| compound | symmetry | system | measured | method | remark | result |
|---|---|---|---|---|---|---|
| SrMgF4 (strontium magnesium fluoride) | I4_1/a | - | - | SevenNet-l3i5 (machine-learned potential) | without LO-TO splitting | highest Γ-point phonon frequency 491 1/cm |
| Ni-Cu-In compound Ni2CuIn2 | P-3m1 | +3% (0001) biaxial strain | - | DFT-r2SCAN | - | εzz (z normal to the (0001) plane) -1.961 % |
| Hf-In-Ga compound Hf4InGa | C2/m | - | - | DFT-r2SCAN | doubtful: the average over energy may be far from the value at the Fermi level itself, and can even change the other way | density of electronic states g(E) within roughly 0.2 eV on either side of the Fermi level 0.575 states/eV per atom |
| CaPdAs (calcium palladium arsenide) | P-6m2 | - | - | SOGGA | - | V/N 20.3 Å^3/atom |
| rock-salt ZnTe | Fm-3m | - | ZnTe (sphalerite type, F-43m): density = 5.641 g/cm³ (298 K, X-ray diffraction) | DFT-PBEsol | - | ρ 7.075 g cm⁻³; mean nearest-neighbor separation 2.829 Å; lattice parameter a 5.658 Å; mean bond length between the Zn site and its 6 nearest neighbours 2.829 Å |
| Y3CuSe6 (yttrium copper selenide) | P-1 | - | - | DFT (LDA) | - | density of electronic states g(E) within roughly 0.2 eV on either side of the Fermi level 0.229 states/eV per atom |
| Dy2FeRu3Si4 (dysprosium iron ruthenium silicide) | C222 | - | - | DFT-PBEsol | - | ρ 8.361 g cm⁻³; mean nearest-neighbor separation 2.469 Å; lattice parameter a 5.766 Å; b 9.512 Å; c-axis length 5.767 Å; mean bond length between the Fe site and its 4 nearest neighbours 2.289 Å |
| ZrMnO4 (zirconium manganese oxide) | P2_1/c | pressurized to 3 GPa | - | DFT-PBEsol | - | V/N 10.7 Å^3/atom |
| ScSb3Se4TeS | Pm | - | - | r2SCAN0 | - | calculated band-gap energy 1.41 eV |
| Ce-Ir-Al-Ga compound CeIrAl4Ga2 | P4/mmm | - | - | DFT-PBEsol | - | bulk modulus K 105 GPa |
| ScPd2Sb (scandium palladium antimonide) | Immm | - | - | PET-OMat-S (machine-learned potential) | - | Debye temperature (elastic) 208.4 K |
| YCdAsO | P4/nmm | - | - | DFT-PBEsol | doubtful | static dielectric constant 31.0 |
| Cd2Zn5S4Se3 | R3m | - | - | DFT-PBEsol | - | ΔEf -0.68 eV per atom |
| Cu6SnO8 (copper tin oxide) | Fm-3m | - | - | PBEsol+DMFT | - | largest long-lived d-shell local moment in the paramagnetic state 0.812 μ_B; largest instantaneous d-shell magnetic moment 0.927 μ_B |
| Mo4TiSTe9 | Cm | - | - | GAM | doubtful: it includes the strain energy of another functional's geometry | ΔEf -0.03 eV per atom |
| RbHgTlCl6 (rubidium mercury thallium chloride) | P312 | - | - | TASK | - | electron effective mass m* 1.88 m_0 |